DFT results

Within r2SCAN meta-GGA, Pd4Pt4Ga (space group I4/mmm, No. 139) is found to have a modulus of rigidity (G) of 57.2 GPa, a Young modulus of 158 GPa, a Poisson's coefficient ν of 0.38, a volumetric mass density of 15.8 g cm⁻³, a bulk modulus of 221 GPa and an AU of 1.0.

V-phase Nb4Ni4Si7 was studied in r2SCAN meta-GGA, where its occupation n_4d per Nb atom equals 4.5, its occupied Nb 4d band center relative to the Fermi level equals -2.89 eV, its occupation n_3d per Ni atom equals 8.9, its occupied Ni 3d band center relative to the Fermi level equals -3.15 eV, its occupation n_3p per Si atom equals 2.9 and its occupied Si 3p band center relative to the Fermi level equals -4.72 eV.

Within r2SCAN with spin–orbit coupling, CsVSbI6 (space group P312, No. 149) is found to have a MAE/V of 0.040 MJ/m³ and a MCA energy of 0.11 meV per magnetic atom.

Within r2SCAN meta-GGA, Ca2Ag7Al12 (space group P-6, No. 174) is found to have a position of the reflectivity dip of 700 nm and a R at the reflectance dip of 64 %.

CrAg7 (space group Fm-3m) was studied in r2SCAN meta-GGA, where its first-neighbor distance r(Ag–Ag) equals 2.90 Å and its distance between the nearest chromium and silver atoms equals 2.90 Å.

V2Rh3Zn (space group P4/mmm) was studied in r2SCAN meta-GGA, where its occupation n_3d per V atom equals 3.8, its occupied V 3d band center relative to the Fermi level equals -2.28 eV, its occupation n_4d per Rh atom equals 8.4, its occupied Rh 4d band center relative to the Fermi level equals -3.06 eV, its occupation n_3d per Zn atom equals 10 and its occupied Zn 3d band center relative to the Fermi level equals -7.17 eV.

Ta3Nb4Mo4 (space group C2/m, No. 12) was studied in r2SCAN meta-GGA, where its distance between the nearest niobium and molybdenum atoms equals 2.72 Å and its distance between the nearest tantalum and molybdenum atoms equals 2.73 Å.

Within r2SCAN+rVV10, K2AgAs (space group Cmcm, No. 63) is found to have a C11 of 50.3 GPa, a C12 of 11.0 GPa, a C13 of 7.8 GPa, a C22 of 49.4 GPa, a C23 of 23.3 GPa and a C33 of 44.2 GPa.